r2SCAN on HSE06 geometries run on 4H-SiC [P63mc], As on Si's site next to Mg on Si's site, 4H polytype, charge +1, spin 1, on the hexagonal site of Si and the quasi-cubic site of Si, about Cs symmetry, nucleus: C with 4 Si at 1.88 to 1.89 Å, 2.88 Å from the atom with the most spin, mean of 2 alike finished: spin density integrated over the atom's Voronoi cell = 0.062 electrons
r2SCAN on HSE06 geometries run on tetragonal SrTiO3 [I4/mcm], Tc on Ti's site, charge +1, spin 1, about C1 symmetry, nucleus: Ti with 6 O at 1.89 to 2.01 Å, 3.91 Å from the atom with the most spin (remark: some of the distortion may be the host's own) finished: spin density integrated over the atom's Voronoi cell = 0.024 electrons
PBEsol on HSE06 geometries run on baddeleyite-type hafnium oxide, F-In pair (F_O–In_Hf), charge +1, spin 1/2, on the O site with 3 Hf at a mean 2.08 Å, about C1 symmetry, nucleus: Hf with 7 O at 2.04 to 2.26 Å, 2.26 Å from the atom with the most spin finished: spin density integrated over the atom's Voronoi cell = -0.009 electrons
HSE06 run on β-silicon nitride, C-Hf pair (C_Si–Hf_Si), charge -3, spin 1/2, about C1 symmetry, nucleus: Si with 4 N at 1.70 to 1.74 Å, 2.6 Å from the atom with the most spin finished: spin density integrated over the atom's Voronoi cell = 0.021 electrons, s-orbital spin population in the atom's PAW sphere = 0.010 electrons, integrated p spin density inside the atomic PAW sphere = 0.010 electrons, atomic d spin population ρd (PAW sphere) = 0.002 electrons
HSE06 run on zinc-blende indium phosphide [F4̄3m], Ga dopant on a P site, charge 0, spin 1, about C3v symmetry, nucleus: In with 1 Ga at 2.54 Å and 3 P at 2.57 Å, 2.54 Å from the atom with the most spin (remark: the ground state is unsure) finished: spin density integrated over the atom's Voronoi cell = 0.000 electrons, s-orbital spin population in the atom's PAW sphere = -0.010 electrons, integrated p spin density inside the atomic PAW sphere = -0.012 electrons, atomic d spin population ρd (PAW sphere) = 0.012 electrons
r2SCAN on HSE06 geometries run on ordered Hf₀.₅Zr₀.₅O₂ [Pc], Co dopant on a Hf site, polar orthorhombic phase, Hf and Zr in alternate (001) planes, charge -2, spin 3/2, about C1 symmetry, nucleus: O with 1 Hf at 2.09 Å, 2 Zr at 2.11 to 2.19 Å and 1 Co at 2.26 Å, 2.26 Å from the atom with the most spin finished: spin density integrated over the atom's Voronoi cell = 0.035 electrons
PBEsol on HSE06 geometries run on wurtzite gallium nitride, Nb dopant on a Ga site, charge 0, spin 1, about C3v symmetry, nucleus: Nb with 4 N at 2.06 to 2.16 Å, part of the defect and with the most spin finished: spin density integrated over the atom's Voronoi cell = 1.335 electrons
r2SCAN on HSE06 geometries run on hafnon (hafnium silicate), P-vacancy pair (P_Si–V_Hf), charge 0, spin 1/2, about C1 symmetry, nucleus: Si with 4 O at 1.61 to 1.70 Å, 1.7 Å from the atom with the most spin (remark: this charge is never the stable one) finished: spin density integrated over the atom's Voronoi cell = -0.008 electrons
HSE06 run on zinc-blende SiGe [F-43m], interstitial Mn, an ordered alloy, charge +1, spin 2, about C3v symmetry, nucleus: Ge with 4 Si at 2.40 Å, 4.8 Å from the atom with the most spin finished: spin density integrated over the atom's Voronoi cell = 0.002 electrons, s-orbital spin population in the atom's PAW sphere = -0.003 electrons, atomic d spin population ρd (PAW sphere) = 0.001 electrons
DD-PBE0 on HSE06 geometries run on diamond cubic silicon, S-F pair (S_Si–Fᵢ), charge 0, spin 1/2, about Cs symmetry, nucleus: Si with 1 S at 2.31 Å and 3 Si at 2.33 to 2.36 Å, 3.96 Å from the atom with the most spin (remark: probably depends on the cell's size; sensitive to the k-mesh) finished: spin density integrated over the atom's Voronoi cell = 0.056 electrons
DD-PBE0 on HSE06 geometries run on hexagonal lanthanum oxide, Al-O pair (Al_La–Oᵢ), charge +1, spin 1/2, about C1 symmetry, nucleus: La with 7 O at 2.34 to 2.82 Å, 5.02 Å from the atom with the most spin finished: spin density integrated over the atom's Voronoi cell = 0.002 electrons
HSE06 run on corundum (alumina), Hf-Zn pair (Hf_Al–Zn_Al), charge -1, spin 1/2, about C1 symmetry, nucleus: Hf with 6 O at 1.96 to 2.20 Å, part of the defect and with the most spin finished: spin density integrated over the atom's Voronoi cell = 0.653 electrons, s-orbital spin population in the atom's PAW sphere = 0.003 electrons, integrated p spin density inside the atomic PAW sphere = 0.005 electrons, atomic d spin population ρd (PAW sphere) = 0.629 electrons
r2SCAN on HSE06 geometries run on MgO [Fm-3m], Ti on Mg's site next to interstitial H, charge 0, spin 1/2, about Cs symmetry, nucleus: O with 5 Mg at 2.00 to 2.25 Å, 1 H at 2.01 Å and 1 Ti at 2.18 Å, 2.18 Å from the atom with the most spin finished: spin density integrated over the atom's Voronoi cell = 0.025 electrons
PBEsol on HSE06 geometries run on diamond (carbon), Nb on a lattice site, charge -1, spin 1, about Td symmetry, nucleus: Nb with 12 C at 1.90 to 2.59 Å, part of the defect and with the most spin finished: spin density integrated over the atom's Voronoi cell = 1.119 electrons
PBEsol on HSE06 geometries run on cubic gallium phosphide, Hg dopant on a Ga site, charge 0, spin 1/2, about Cs symmetry, nucleus: Hg with 4 P at 2.47 to 2.54 Å, part of the defect, 2.54 Å from the atom with the most spin (remark: probably depends on the cell's size; sensitive to the k-mesh) finished: spin density integrated over the atom's Voronoi cell = 0.037 electrons
r2SCAN on HSE06 geometries run on wurtzite aluminum nitride [P6₃mc], Sc-Si pair (Sc_Al–Si_Al), charge 0, spin 1/2, about C1 symmetry, nucleus: Si with 4 N at 1.71 to 1.79 Å, part of the defect, 3.18 Å from the atom with the most spin finished: spin density integrated over the atom's Voronoi cell = 0.015 electrons
r2SCAN on HSE06 geometries run on rutile SnO2 [P42/mnm], Sc on Sn's site, charge 0, spin 1/2, about Cs symmetry, nucleus: Sn with 6 O at 2.04 to 2.07 Å, 4.71 Å from the atom with the most spin finished: spin density integrated over the atom's Voronoi cell = -0.001 electrons
HSE06 run on germanium-I, In–vacancy pair (In_Ge–V_Ge), at the measured lattice, charge -2, spin 1/2, about C2h symmetry, nucleus: Ge with 4 Ge at 2.44 to 2.45 Å, 4.13 Å from the atom with the most spin, mean of 4 alike, the higher in isotropic coupling's size of 2 such (remark: probably depends on the cell's size; sensitive to the k-mesh) finished: spin density integrated over the atom's Voronoi cell = 0.015 electrons, s-orbital spin population in the atom's PAW sphere = 0.001 electrons, integrated p spin density inside the atomic PAW sphere = 0.009 electrons
HSE06 run on quartz-type germanium dioxide, Hf-Hf pair (Hf_Ge–Hf_Ge), charge +1, spin 1/2, about C1 symmetry, nucleus: Hf with 5 O at 1.92 to 2.28 Å, part of the defect, 2.13 Å from the atom with the most spin (remark: a lower, rearranged state exists) finished: spin density integrated over the atom's Voronoi cell = -0.022 electrons, s-orbital spin population in the atom's PAW sphere = -0.001 electrons, integrated p spin density inside the atomic PAW sphere = -0.001 electrons, atomic d spin population ρd (PAW sphere) = -0.023 electrons
r2SCAN on HSE06 geometries run on zinc-blende gallium arsenide, Ta dopant on a Ga site, charge +1, spin 1/2, about D2d symmetry, nucleus: Ga with 4 As at 2.45 Å, 8.02 Å from the atom with the most spin, mean of 8 alike finished: spin density integrated over the atom's Voronoi cell = 0.001 electrons
r2SCAN on HSE06 geometries run on cubic yttrium oxide [Ia3̄], Hf-H pair (Hf_Y–Hᵢ), charge -1, spin 1/2, on the Y site with 6 O at a mean 2.28 Å, about C1 symmetry, nucleus: Y with 6 O at 2.23 to 2.45 Å, with the most spin finished: spin density integrated over the atom's Voronoi cell = 0.164 electrons